{"formula": "Co", "sg": "Fm-3m", "case": "solute Ag on the (111) surface, unreconstructed, with the B step (close-packed, with a triangular microfacet), on the vicinal (332) surface with terraces 11.3 Å wide, one Ag per 7.3 Å of step, with Ag in place of a step-edge Co atom", "xc": "RPBE on rescaled PBEsol geometries", "Ag site moment, m(Ag) [Bohr magnetons]": 0.0}